## rutile titanium dioxide, point defect V_Ti, charge -3, spin 1/2, about C1 symmetry, nucleus: Ti with 6 O at 1.86 to 2.11 Å, 3.2 Å from the atom with the most spin
PBEsol on HSE06 geometries results
remark: this charge is never the stable one
isotropic hyperfine parameter a for ⁴⁷Ti: 0.99 MHz
⁴⁷Ti anisotropic hyperfine coupling b (A∥ = a + 2b): -0.12 MHz
⁴⁷Ti QCC: -12.5 MHz
spin density integrated over the atom's Voronoi cell: -0.002 electrons